compound	space group	case	observed	method	remark	result
AlB2-type niobium diboride	-	at a (0001) biaxial strain of +1.2%	-	LDA	-	density of states N(E) averaged over approximately EF ± 0.4 eV 0.318 states/eV per atom
rock salt silver chloride	No. 225	(1 1 0) surface plane, 3.9 Å thick layer	AgCl (Fm-3m): ionisation energy 6 eV (photoemission threshold)	r2SCAN	-	IP 6.4 eV
SnSi2Ge3	No. 44	(0 1 0) surface plane, slab thickness 18.4 Å, H-passivated	-	PBE	-	EA 3.8 eV
α-quartz silica	No. 152	(0001) surface plane, 5.5 Å thick layer	bulk SiO2 (quartz, P3121): band gap 9.0 eV (approximate)	HSE06@PBE	-	theoretical band gap 5.3 eV
InGaP2	P3m1	(11-20) surface, 6.1 Å film	-	PBE	-	IP 5.5 eV
magnesium hafnium oxide (MgHf2O5)	No. 63	(0 0 1) surface plane, 5.2 Å thick layer	-	r2SCAN	-	γ_surf 2.0 J/m^2
WN (tungsten mononitride)	No. 186	Sb replacing W, 1 of 18 replaced	-	PBEsol	-	density of states N(E) averaged over approximately EF ± 0.4 eV 0.528 states/eV per atom
scheelite-type lead tungstate	No. 88	-	formation enthalpy -1122 kJ/mol (298 K)	r2SCAN	doubtful: it includes the strain energy of another functional's geometry	ΔEf -2.1 eV atom⁻¹
ordered Mg0.375Cd0.625Te	No. 38	Au replacing Cd (site 3 of 3), 1 of 10 replaced	-	PBE	-	cell parameter a 4.602 Å; length of lattice vector b 9.249 Å; length of lattice vector c 26.48 Å; mean dopant–neighbour distance over the 4 closest atoms 2.762 Å; lattice volume change on a per-atom basis -0.956 %
FeCoPtNi intermetallic	No. 47	-	-	PET-OMat-S (machine-learned potential)	-	bulk modulus B 178 GPa
TiP	P63/mmc	(11-20) surface, 6.9 Å film	-	LDA	doubtful: it includes the strain energy of another functional's geometry	γ_surf 2.1 J/m^2
L1₁-ordered CuPt	-	Ag replacing Cu, doped with 25% silver	-	LAK	-	density of states N(E) averaged over approximately EF ± 0.4 eV 0.441 states/eV per atom
ordered Sn0.5Ge0.5O2	No. 13	(0 0 1) surface plane, 5.1 Å thick layer	-	PBE	-	IP 8.5 eV
anatase (titanium dioxide)	-	vanadium replacing Ti, 25% V doping, +0.75% biaxial strain in the (001) plane	-	PBEsol	-	cell parameter a 3.801 Å; length of lattice vector c 9.381 Å; mean dopant–neighbour distance over the 6 closest atoms 1.928 Å; lattice volume change on a per-atom basis -1.046 %
SnSi4Ge5	R3m	neutral Ge vacancy (site 4 of 5), 30-atom cell, from the pure elements	-	r2SCAN	doubtful: it includes the strain energy of another functional's geometry	formation energy 3.0 eV
ordered Hf0.25Ti0.75N	No. 12	(0 1 0) surface plane, 4.6 Å thick layer	-	PBEsol	-	average distance from each atom to its closest neighbor 2.051 Å; extent of the slab's atomic coordinates along the surface normal 3.010 Å; minimum interatomic distance 2.016 Å
Cr2Te3 (chromium(III) telluride)	No. 148	(11-20) surface plane, 6.8 Å thick layer	-	PET-OMat-S (machine-learned potential)	-	γ_surf 0.5 J/m^2
CoNi2Al3 intermetallic	No. 123	-	-	PET-OMAD-S (machine-learned potential)	-	V/N 12 Å³/atom
MoTaS3Se	No. 156	P replacing S (site 1 of 3), 1 of 12 replaced	-	r2SCAN+D3(BJ)	-	ΔE_sub 2.2 eV
rutile hafnium oxide	-	(0 0 1) surface plane, 4.8 Å thick layer	HfO2 (phase not stated): electron affinity 2.5 eV	PBEsol	-	EA 2.2 eV
GeSi3O8	P2/m	N substituting for O (site 4 of 4), 6.25% N	-	PBE	-	net spin magnetic moment per cell 1 Bohr magnetons; maximum site-projected spin moment 0.546 Bohr magnetons
AlScGaInO6	No. 8	-	-	WC	-	theoretical band gap 2.6 eV
barium scandium tantalum oxide (Ba2ScTaO6)	No. 38	neutral O-site vacancy (next to 1 Ta), supercell size: 30 atoms, reference: pure elements	-	RPBE	doubtful: it includes the strain energy of another functional's geometry	formation energy 5.9 eV
CoRh intermetallic	No. 123	(1 1 0) surface plane, 3.8 Å thick layer	-	MACE-MPA-0 (machine-learned potential)	-	γ_surf 2.3 J/m^2
silver aluminum fluoride (Ag2AlF5)	No. 123	-	-	PBE	-	effective mass of electrons 0.49 mₑ
scandium indium nitride (Sc5InN6)	No. 12	(1 0 0) surface plane, 4.8 Å thick layer	-	HSE03	-	E_vac − EF 3.3 eV
ordered Ta0.5Nb0.5Se4	No. 89	(1 0 0) surface plane, 18.0 Å thick layer	-	LDA	-	E_vac − EF 5.5 eV
GaTe (gallium telluride)	-	neutral Ga-site vacancy in a sheet, biaxial strain ε∥ = +2.4%, cell size 36 atoms	-	LDA	-	net spin magnetic moment per cell 1 Bohr magnetons; maximum site-projected spin moment 0.257 Bohr magnetons
tungsten aluminum nitride (WAlN2)	No. 156	(11-20) surface plane, 5.9 Å thick layer	-	rSCAN	-	EA 3.5 eV
MoIr3 intermetallic	No. 221	(1 1 1) surface plane, 4.4 Å thick layer	-	PBEsol	-	γ_surf 2.6 J/m^2
HfTiSe4	P-3m1	-	-	PBE+D3(BJ)	-	density of states N(E) averaged over approximately EF ± 0.4 eV 0.237 states/eV per atom
HfSn3S8	Cm	-	-	r2SCAN+D3(BJ)	-	cell parameter a 24.61 Å; length of lattice vector b 3.648 Å; length of lattice vector c 6.359 Å